Within DFT (LDA), TlCoCl3 [P63/mmc] (spins up-up-down-down) is found to have a largest spin moment on one atom of 2.297 μB and an energy relative to the parallel start of 21.24 meV per Co atom.